Within r2SCAN+rVV10, ThTeSeI2 [C2/m] is found to have a nearest neighbours (Te–Se) of 2.54 Å, a nearest neighbours (Th–Se) of 2.97 Å and a nearest neighbours (Th–I) of 3.16 Å.